Computed values

At the transition-state theory on optB88-vdW//r²SCAN+rVV10 level, HfCl4 adsorbed on amorphous WO$_3$ with an OH density of 4.1 nm⁻², as a model of native W oxide (supercell area of 1.46 nm²) (remark: not checked against measurements; one patch of a glass that a learned potential made) shows an Arrhenius activation energy E$_a$,des for desorption of the intact molecule, T = 250 °C of 1.13 eV, a log10(k$_{des}$/s⁻¹) for molecular desorption at 150 °C of 3.8, a log10(k$_{des}$/s⁻¹) for molecular desorption at 250 °C of 6.4, a log10(k$_{des}$/s⁻¹) for molecular desorption at 350 °C of 8.1 and a log10(k$_{des}$/s⁻¹) for molecular desorption at 450 °C of 9.4.